{"formula": "Bi2SrLi2", "sg": "No. 129", "xc": "r²SCAN", "ρ [g/cm³]": 6.38, "ΔE vs. competing phases [meV/atom]": 11, "cohesive energy per atom [eV per atom]": 2.67, "Fermi-level density of states [per eV per atom]": 0.27}
{"formula": "MoZrN", "sg": "No. 129", "xc": "r²SCAN", "current spin polarization (I_maj − I_min)/(I_maj + I_min) [%]": 0.00, "minimum plasma frequency over all directions [eV]": 4.69, "largest principal plasma frequency [eV]": 5.14, "ρλ product [10⁻¹⁶ Ω m²]": 12.5, "ρλ along the best axis [10⁻¹⁶ Ω m²]": 12.2, "ρλ figure of merit along the least favorable axis [10⁻¹⁶ Ω m²]": 13.2}
{"formula": "Rh3HfB(221) surface", "sg": "No. 221", "xc": "r²SCAN", "surface formation energy [J/m^2]": 2.41}
{"formula": "zinc-blende CoO", "xc": "HSE06", "calculated minimum direct energy gap [eV]": 2.49, "ρ [g/cm³]": 5.26, "ΔE vs. competing phases [meV/atom]": -124, "experimental value": "CoO (Fm-3m): density = 6.5 g/cm³ (298 K)"}